First-principles data

According to HSE06 hybrid DFT, Pb<sub>3</sub>SnCd<sub>2</sub>Te<sub>6</sub> [#156] (remark: doubtful) has a theoretical energy band gap of 0.27 eV.

According to LC-ωPBE, C<sub>2</sub>Cl<sub>4</sub>N<sub>3</sub>P [#63] (at 0.5 GPa) has a theoretical energy band gap of 10.92 eV.

At the HSE06 hybrid DFT level, Rb<sub>2</sub>NaCrI<sub>6</sub> [#164] shows a theoretical energy band gap of 2.02 eV.

According to PBEsol+DMFT, cubic BaFeO<sub>3</sub> (+2.4% uniaxial strain along [001]) has a theoretical energy band gap of 0.00 eV.